Simulation summary

| Compound | Symmetry | System | Theory | Remark | Electron affinity [eV] |
|---|---|---|---|---|---|
| C6H4AgN5 | P-1 | (021) facet, H termination above AgCNH2, from the bulk band edges | DFT-HSE06 | - | 2.51 |
| Cl7Cu2Rb3 | Ccce | (001) facet, 2 Cl termination above Rb3Cu2Cl3, from the bulk band edges | DFT-HSE06 | - | 5.25 |
| CaZn2As2 | P-3m1 | (10-11) surface, ending in Zn over As, from the bulk band edges | DFT-r2SCAN | - | 3.05 |
| Ho2Zn(SO4)2(TeO3)2 | P-1 | (010) surface, ending in O over O and OTe, from the bulk band edges | DFT-r2SCAN | 4f levels left out | 2.93 |